Computed values

monoclinic CeCoC2 (Cc), (010)-oriented surface, 5.2 Å film by hybrid DFT (HSE06) (remark: doubtful: it includes the strain energy of another functional's geometry) → surface energy σ 1.46 J/m^2